DFT results

| Compound | Symmetry | Theory | Result |
|---|---|---|---|
| AgIn7 | #225 | r²SCAN | states at the Fermi level per eV per atom of its element (Ag 4d) 0.047; states at the Fermi level per eV per atom of its element (In 5s) 0.13; states at the Fermi level per eV per atom of its element (In 5p) 0.29 |
| Ba2Pd6InSb | #166 | r²SCAN | states at the Fermi level per eV per atom of its element (Ba 5d) 0.10; states at the Fermi level per eV per atom of its element (Pd 4d) 0.18; states at the Fermi level per eV per atom of its element (In 5s) 0.004; states at the Fermi level per eV per atom of its element (In 5p) 0.12; states at the Fermi level per eV per atom of its element (Sb 5s) 0.003; states at the Fermi level per eV per atom of its element (Sb 5p) 0.45 |